Computed values

| Crystal | Symmetry | System | Functional | Result |
|---|---|---|---|---|
| SrAu2SnSe4 (010) surface | I222 | 15.8 Å thick film | PBEsol | ionization energy 5.03 eV |
| Cs3H2F | I4/mmm | (110) surface, 6.1 Å film | HSE06 | computed band gap 3.12 eV |
| Ba2CuZn (11-20) surface | R3m | 4.5 Å thick film | PBEsol | surface energy 0.54 J/m² |
| Ti2MoBi | P4/mmm | neutral Mo-on-Ti antisite, 32-atom cell | TM | density of states within about 0.4 eV of the Fermi level 0.752 states/eV per atom |